Computed values

DFT-HSE06 run on bixbyite indium(III) oxide, substitutional N impurity at the O site (N_O), charge +3, spin 1, about C1 symmetry, nucleus: In with 5 O at 2.09 to 2.17 Å, 2.58 Å from the atom with the most spin (remark: the isotropic part lacks core polarization) finished: principal ¹¹⁵In hyperfine coupling constant of smallest magnitude = -22.3 MHz, intermediate-magnitude principal value of the ¹¹⁵In hyperfine tensor = -35.6 MHz, ¹¹⁵In HFC tensor principal value of greatest magnitude = -36.7 MHz